DFT results

Cl5Fr6I (space group C2/m, monoclinic)
functional: r²SCAN+rVV10
E_above_hull: 60 meV per atom
ρ_calc: 4.89 g/cm³
spin-orbit-corrected formation energy per atom: -2.118 eV atom⁻¹